Simulation summary

With GGA-PBEsol, we obtain for InP (P63mc) (wurtzite structure, in shear on (0001) along [2-1-10], other stresses relaxed) a true stress in shear at 1.4% strain of 0.37 GPa, a true stress in shear at 3.5% strain of 0.92 GPa, a true stress in shear at 7% strain of 1.81 GPa, a true stress in shear at 10.5% strain of 2.64 GPa, a true stress in shear at 14% strain of 3.38 GPa and a true stress in shear at 17.5% strain of 4.01 GPa.
Calculations on RuSi (ruthenium monosilicide) (Pm-3m) (pure shear stress on the (112) plane in the [11-1] direction) with r²SCAN yield a true stress in shear at 1.4% strain of 1.80 GPa, a true stress in shear at 3.5% strain of 4.65 GPa, a true stress in shear at 7% strain of 9.34 GPa and a true stress in shear at 10.5% strain of 13.5 GPa.
With RPBE, we obtain for TiSi₂ (titanium disilicide) (P6₂22) (C40 phase, pure shear stress on the (11-21) plane in the [-12-1-3] direction) a true stress in shear at 21% strain of 13.8 GPa, a true stress in shear at 24.5% strain of 14.5 GPa, a true stress in shear at 28% strain of 14.3 GPa and a true stress in shear at 31.5% strain of 7.40 GPa.
With RPBE, we obtain for CuI (copper monoiodide) (F-43m) (pure shear stress on the (111) plane in the [-1-12] direction) a true stress in shear at 1.4% strain of 0.15 GPa, a true stress in shear at 3.5% strain of 0.37 GPa, a true stress in shear at 7% strain of 0.77 GPa, a true stress in shear at 10.5% strain of 1.20 GPa, a true stress in shear at 14% strain of 1.63 GPa and a true stress in shear at 17.5% strain of 2.07 GPa.
With r²SCAN, we obtain for TiAl₃ (titanium trialuminide) (I4/mmm) (tI8 D0₂₂, shear loading on (010) toward [100], all other stresses relaxed) a true stress in shear at 21% strain of 21.3 GPa, a true stress in shear at 24.5% strain of 21.7 GPa and a true stress in shear at 28% strain of 21.0 GPa.
With GGA-PBEsol, we obtain for LiF (lithium fluoride) (Fm-3m) (pure shear stress on the (001) plane in the [110] direction) a true stress in shear at 21% strain of 9.37 GPa, a true stress in shear at 22.6% strain of 9.43 GPa, a true stress in shear at 24.5% strain of 9.34 GPa and a true stress in shear at 28% strain of 8.66 GPa.
With GGA-PBEsol, we obtain for AlAs (aluminium arsenide) (F-43m) (sheared along [11-2] on (111) with all other stress components relaxed to a constant 2 GPa hydrostatic tension, stress and strain in excess of their hydrostatic values) a true stress in shear at 1.4% strain of 0.44 GPa, a true stress in shear at 3.5% strain of 1.06 GPa, a true stress in shear at 7% strain of 1.98 GPa, a true stress in shear at 10.5% strain of 2.77 GPa, a true stress in shear at 14% strain of 3.43 GPa and a true stress in shear at 17.5% strain of 3.97 GPa.
Calculations on Co (cobalt metal) (P6₃/mmc) ((0001)[1-100] shear at a constant hydrostatic pressure of 4 GPa, other stress components relaxed, stress and strain relative to the hydrostatic state) with GGA-PBEsol yield a true stress in shear at 14% strain of 4.43 GPa.
Calculations on TiAl (titanium monoaluminide) (P4/mmm) (L1₀ structure, shear on the (110) plane in the [1-10] direction, all other stress components relaxed) with r²SCAN (remark: run without spin, though a magnetic state lies lower at the highest stress) yield a true stress in shear at 1.4% strain of 0.70 GPa, a true stress in shear at 3.5% strain of 1.65 GPa, a true stress in shear at 7% strain of 3.04 GPa, a true stress in shear at 10.5% strain of 4.49 GPa, a true stress in shear at 14% strain of 5.89 GPa and a true stress in shear at 17.5% strain of 6.99 GPa.
Calculations on an ordered alloy with B on 1 of 4 Al sites in AlN (P63mc) (wurtzite structure, neutral Al3BN4 cell of symmetry Cm, B fills whole (0001) planes, in shear on (10-10) along [-12-10], other stresses relaxed) with RPBE (remark: the cell distorts with no load, and only one orientation of that was followed; B has broken a bond, so the cell is no longer wurtzite) yield a true stress in shear at 21% strain of 11.0 GPa, a true stress in shear at 22.8% strain of 10.8 GPa and a true stress in shear at 24.5% strain of 10.4 GPa.
Calculations on GaAs (gallium monoarsenide) (F-43m) (pure shear stress on the (111) plane in the [1-10] direction) with RPBE yield a true stress in shear at 21% strain of 5.44 GPa, a true stress in shear at 24.5% strain of 5.83 GPa, a true stress in shear at 28% strain of 6.05 GPa, a true stress in shear at 29.9% strain of 6.06 GPa, a true stress in shear at 31.5% strain of 6.05 GPa and a true stress in shear at 33.2% strain of 5.98 GPa.
With r²SCAN, we obtain for ZrSi₂ (zirconium disilicide) (Cmcm) (C49 structure, axes c < a < b, in shear on (010) along [100], other stresses relaxed) a true stress in shear at 18.6% strain of 15.4 GPa, a true stress in shear at 19.2% strain of 15.5 GPa, a true stress in shear at 19.7% strain of 15.2 GPa, a true stress in shear at 20.1% strain of 14.9 GPa and a true stress in shear at 21% strain of 14.1 GPa.